crystal & symmetry & method & volume [Å³ per atom] \\
\hline
Ni6SiSb & P4/mmm & MACE-MPA-0 (machine-learned potential) & 11.8 \\